First-principles data

hydroxylated α-cristobalite SiO2(101) (single silanols, 4.9 OH/nm²), C atom (in a molecule with no bond to the surface; bonded to 3 H and N; one of 4 alike) of intact adsorbed Hf(NEtMe)4, coverage 0.61 per nm²
functional: r2SCAN ΔSCF on r2SCAN+rVV10 geometries
remark: not checked against measurements; at best metastable, as a reacted form is lower
binding-energy offset of the C 1s photoemission line from that of C bonded to one N and 3 H in Hf(NMeEt)4 gas: 0.06 eV
C 1s BE shift due to initial-state effects, relative to C coordinated by 3 H and N in gas-phase TEMAH: 0.41 eV
final-state contribution to the C 1s core-level shift relative to C bonded to 3 H and N in gas-phase Hf(NEtMe)4: -0.35 eV

hydrogenated amorphous silicon carbonitride (a-SiCN:H, 21 at.% H, Si46N32C26H28 cell), one Ne atom, at one cell's lowest site, centred 2.35 Å from the nearest atom of the undisturbed glass, closest contact Ne to H 2.38 Å
functional: rev-vdW-DF2 on r2SCAN+rVV10 geometries
remark: not checked against measurements; the glass is a bond-switching model
dissolution energy (referenced to the free gas, negative if favorable): -0.05 eV

wurtzite Al0.75Sc0.25N doped with Ge (6.25% of cation sites), charge-compensated by cation vacancies (2.08% of cation sites), stress-free, one quasi-random Al32Sc12Ge3N48 cell, uniform polarization reversal through the layered hexagonal structure
functional: r2SCAN+rVV10
remark: not checked against measurements
ferroelectric switching barrier: 138.3 meV per formula unit
E_reversed − E_initial (dopants fixed in place): 4.8 meV per formula unit
half the switched polarization along c: 116.1 μC cm⁻²

corundum (Al2O3), substitutional silicon on the aluminum site (SiAl), charge 0, spin 1/2, about C3 symmetry, nucleus: Al with 6 O at 1.92 Å, 2.81 Å from the atom with the most spin
functional: hybrid DFT (HSE06)
remark: this charge is never the stable one; the isotropic part lacks core polarization
principal ²⁷Al hyperfine coupling of smallest magnitude: -8.32 MHz
intermediate-magnitude principal component of A(²⁷Al): -10.7 MHz
aluminum-27 A-tensor principal value with the largest magnitude: -10.7 MHz

gas-phase reaction Pd(PMe3)3 → Pd(PMe3)2 + PMe3
functional: a collision-limit estimate on ωB97M(2)//PBE0-D3(BJ)
remark: not checked against measurements
upper limit of log10 k∞ (k∞ in s⁻¹) at 200 °C: 8.0
upper limit of log10 k∞ (k∞ in s⁻¹) at 300 °C: 9.7
upper limit of log10 k∞ (k∞ in s⁻¹) at 400 °C: 11.0

substrate-free 1L-InSe with one adsorbed Pt atom
functional: hybrid DFT (HSE06)
thermodynamically stable charge state with the Fermi level at mid-gap: 0.00 e
most positive stable charge state: 1 e
q_min (stable charge states): 0.00 e

(2×1)-reconstructed Si0.5Ge0.5(100) surface with each dimer atom terminated by one hydrogen atom, etch step (*Si)GeH3 + *Si-H → *Si + *Si + GeH4(g) (GeH4 leaving, with a neighbour's H; once the site has reacted with 2 H2), at the Ge that starts bonded to H at 1.53, H at 1.53, H at 1.54 and Si at 2.39 Å, whose 2.39 Å bond breaks, 1.22 nm² cell
functional: r2SCAN+rVV10
remark: may include the relief of strain in an etched pit; one random arrangement of the alloy
change in outward dipole moment per cell after the reaction step and removal of any gaseous product, relative to the surface before the step: -0.02 e Å

splitting of Hf(HBr)(NH)Br2* into Hf(NH)Br2* + HBr* on the mixed hafnium/nitrogen-terminated HfN(100) surface
functional: harmonic transition-state theory on optB88-vdW//rev-vdW-DF2
remark: the same calculation in rev-vdW-DF2 missed its lab check on barriers; freeing the products takes more than this barrier; a reactant or product has no intact minimum; further bonds break past the saddle
log10 of the forward rate constant in s⁻¹ at 200 °C: 11.4
log10 of the forward rate constant in s⁻¹ at 300 °C: 11.6
log10 of the forward rate constant in s⁻¹ at 400 °C: 11.7

adsorbate-free Ge(001)-(2×1), reaction GaCl3(g) → GaCl2* + Cl* (dissociative adsorption; the two halves go to opposite ends of two neighbouring dimers) at whichever two nearby dimer atoms give the lowest path (bare Ge and bare Ge), 2.56 nm² cell
functional: r2SCAN+rVV10
remark: this method missed its lab check on barriers; a higher saddle may lie on the way; a lower path may exist
activation energy from the adsorbed state: 0.54 eV
transition state energy with respect to the isolated reactants: -1.72 eV

amorphous phase of In-Ga-Zn-O with 1:1:4 cation stoichiometry, Zn atom (bonded to 4 O; 3.51 Å from the defect) at interstitial H (charge -1; as H on metal; nearest metals Zn at 1.6 Å, Zn at 1.8 Å, In at 2.9 Å, Zn at 3.0 Å and In at 3.3 Å)
functional: HSE06 on r2SCAN geometries
remark: such values missed their lab check; a learned potential made the glass; usually not the lowest form at this charge
⁶⁷Zn NMR quadrupolar coupling parameter C_Q: 20.1 MHz

the reaction SiBrCl* → SiBr* + Cl* on Si/Ti-terminated C54-TiSi2(131) (axes a < b < c)
functional: r2SCAN+rVV10//rev-vdW-DF2
remark: the same calculation in rev-vdW-DF2 missed its lab check; the top lies below the separated reactants or products
activation barrier relative to the adsorbed reactant: 0.02 eV

(B_Al + Sc_Al) pair at the 180° (10-10) DW in wz-AlN, the zigzag inversion boundary IDB*, charge 0, defect at (0.333, 0.667, 0) and (-0.333, 0.333, -0.5) of the non-polar parent's cell, one defect per 93 Å² of wall
functional: PBEsol on r2SCAN+rVV10 geometries
remark: not checked against measurements
Eb to the domain wall (positive if attractive): 0.124 eV
absolute energy difference between the two domains: 0.077 eV

monoclinic HfO2, substitutional sodium on the hafnium site (NaHf), net spin 1 μB at charge 0 and 0 μB at charge -1, in a metastable form at charge -1
functional: DD-r2SCAN
remark: one vibration describes it poorly; the host also self-traps holes; such barriers missed their lab check, and real ones can be far lower
hole capture barrier from Marcus theory (initial charge state -1): 0.01 eV

ZnEt2 adsorbed on bare Mo(110), coverage 0.89 per nm², intact
functional: rev-vdW-DF2
remark: the same calculation in r2SCAN+rVV10 missed its lab check; at best metastable, as a reacted form is lower in r2SCAN+rVV10
adsorption energy E_ads (negative = exothermic): -1.69 eV

charge-compensated Al/Ti co-doped polar orthorhombic ZrO2 (Pca2_1) with Al on 12.5% and Ti on 6.25% of cation sites and vacancies on 3.12% of O sites, stress-free, one quasi-random Zr26Al4Ti2O62 cell, uniform polarization reversal through the tetragonal structure
functional: r2SCAN+rVV10
remark: not checked against measurements; the tetragonal structure is distorted; the reversed state isn't stable
barrier to the t-phase: 10.3 meV per formula unit

gas-phase dissociative electron attachment e⁻ + GeMeF2 → GeF2 + CH3⁻
functional: ωB97M-V//ωB97X-D3(BJ)
remark: not checked against measurements
0 K thermochemical limit for the reaction: 0.89 eV

amorphous phase of In-Ga-Zn-O with 4:2:3 cation stoichiometry, Zn atom (bonded to 4 O; 3.79 Å from the defect) at interstitial H (charge +1; as a hydroxyl; nearest metals Zn at 2.4 Å, Zn at 2.5 Å, Zn at 2.6 Å, In at 2.8 Å and In at 3.6 Å)
functional: DFT (r2SCAN)
remark: not checked against measurements; a learned potential made the glass; includes a lasting rearrangement of the glass; without the cell's charged background, about 0.2 eV higher per unit of positive charge; with the core hole its sign may differ
ΔEB(Zn 1s, initial state) with respect to the pristine-film Zn average: 0.19 eV
initial-state Zn 1s core-level binding energy shift relative to the same atom in the defect-free structure: -0.12 eV

H-transfer step from adsorbed CH3C(O)CHC(CH2)O to the Pt(111) surface, CH3C(O)CHC(CH2)O* → CH2C(O)CHC(CH2)O* + H*
functional: harmonic transition-state theory on optB88-vdW//rev-vdW-DF2
remark: the same calculation in rev-vdW-DF2 missed its lab check on barriers
log10 of the forward rate constant in s⁻¹ at 200 °C: 3.7
log10 of the forward rate constant in s⁻¹ at 300 °C: 5.2
log10 of the forward rate constant in s⁻¹ at 400 °C: 6.2
log10 of the backward rate constant in site⁻¹ s⁻¹ at 300 °C and unit coverages: 5.3

reaction of AlCl3 with H2O2 to form Al(OOH)Cl2 and HCl in the gas phase
functional: collision-limit rate theory on CCSD(T)//ωB97X-D3(BJ)
remark: the same calculation in ωB97M-V missed its lab check on rates; no saddle was found, and the real rate may be far lower; a second search found a slower path, over a saddle
upper-bound log₁₀[k∞(100 °C)/(cm³ molec⁻¹ s⁻¹)]: -9.8
upper-bound log₁₀[k∞(200 °C)/(cm³ molec⁻¹ s⁻¹)]: -9.8
upper-bound log₁₀[k∞(300 °C)/(cm³ molec⁻¹ s⁻¹)]: -9.7
upper-bound log₁₀[k∞(400 °C)/(cm³ molec⁻¹ s⁻¹)]: -9.7

gas-phase reaction AlMe2(tBu) → AlHMe2 + Me2C=CH2
functional: transition-state theory on r2SCAN-D4//PBE0-D3(BJ)
remark: not checked against measurements
log10 of the high-pressure-limit rate constant in s⁻¹ at 200 °C: -0.2
log10 of the high-pressure-limit rate constant in s⁻¹ at 300 °C: 2.0
log10 of the high-pressure-limit rate constant in s⁻¹ at 400 °C: 3.6

amorphous In-Ga oxide (In:Ga = 1:1), O atom (neighbours Ga at 1.81 Å (which has 4 O), In at 2.11 Å (6 O), In at 2.16 Å (6 O)), defect-free, quenched sample 2, rearranged to a lower form, 1 eV broadening, energy scale calibrated to ZnO's measured peak
functional: r2SCAN with a full core hole
remark: such values missed their lab check; a learned potential made the glass
O K-edge absorption threshold (taken at a cross-section of 0.25 Mb): 531.74 eV
center of gravity of the O K-edge absorption from 528 to 548 eV: 538.35 eV
X-ray absorption peak energy Ep (O K edge, 1st of 2 peaks): 533.7 eV
O K-edge NEXAFS peak energy (2nd peak out of 2): 539.3 eV

VCoB3 (Cmcm, No. 63), r2SCAN structure, axes c < a < b
functional: HSE06 + Boltzmann transport with a constant relaxation time
remark: the same calculation in r2SCAN missed its lab check on Hall coefficients for a constant mean free path; the mean Hall coefficient's sign depends on the scattering that is assumed; so anisotropic that a polycrystal's value can lie far from the mean
weak-field ordinary Hall coefficient at 295 K with the magnetic field along the a axis: -0.327 ×10⁻¹⁰ m³/C
weak-field ordinary Hall coefficient at 295 K with the magnetic field along the b axis: -0.637 ×10⁻¹⁰ m³/C
low-field ordinary Hall coeff. (295 K, B ∥ c, n-type negative): 3.32 ×10⁻¹⁰ m³/C
ordinary RH at 295 K (low-field limit, directional average, negative if electron-like): 0.785 ×10⁻¹⁰ m³/C

a-Si3N4 slab terminated by NH2 (4.3 nm⁻²) and NH (4.3 nm⁻²), reaction N-H* + SiH3(NiPr2) → N-SiH3* + HNiPr2 (SiH3(NiPr2) = (diisopropylamino)silane), 1.16 nm² cell
functional: HSE06-D3(BJ)//r2SCAN+rVV10
remark: not checked against measurements; its edge-sharing tetrahedra may be unusually reactive; one patch of a glass that a learned potential made; the slab has a lower form
reaction energy before product desorption, relative to the separated reactants: -1.07 eV
overall reaction energy, separated reactants to separated products: -0.60 eV
gaseous product desorption energy: 0.47 eV

SiC (P63mc, No. 186), single Shockley fault with Zhdanov notation (3,1) on (0001), 4H polytype, Zhdanov numbers counted towards the Si face, with 2×10²⁰ free holes per cm³
functional: HSE06 on r2SCAN geometries
remark: not checked against measurements
planar fault energy: 14.3 mJ/m²